MACE-MPA-0 (machine-learned potential) run on Ge1 Se1 Sn1 Te1 (R3m, rhombohedral) finished: bulk modulus = 28 GPa